First-principles data

crystal & symmetry & theory & result \\
\hline
Fe7Co & P4/mmm & r2SCAN meta-GGA & shortest Fe–Co bond length 2.45 Å; distance between nearest iron atoms 2.45 Å \\
strontium silver antimonide SrAg$_{3}$Sb$_{2}$ & C2/m & r2SCAN+rVV10 & absorption cross section per particle volume (C$_{abs}$/V) for a small sphere immersed in water, 400 to 700 nm 11 μm²/μm³; absorption cross section per particle volume (C$_{abs}$/V) for a small sphere immersed in water, 700 to 1350 nm 5.0 μm²/μm³ \\